crystal  symmetry  system  method  remark  result
WMo2O6  P42/mnm  -  HSE06  -  density of electronic states g(E) within roughly 0.4 eV on either side of the Fermi level 0.249 states/eV per atom
Al3InGa2Te6  Cm  -  LDA  -  density of electronic states g(E) within roughly 0.4 eV on either side of the Fermi level 0.358 states/eV per atom; mixing energy relative to In2GaTe3 and Al2GaTe3 in the C2/m structure 1.674 meV atom⁻¹
La2Rh3AlSi4  P-4m2  neutral Si vacancy (site 2 of 3), 30-site supercell  PBEsol  doubtful: the average over energy may be far from the value at the Fermi level itself, and can even change the other way  density of electronic states g(E) within roughly 0.4 eV on either side of the Fermi level 0.572 states/eV per atom
LaZnGa3  P-1  neutral Zn vacancy, 30-site supercell  HSEsol  -  density of electronic states g(E) within roughly 0.4 eV on either side of the Fermi level 0.254 states/eV per atom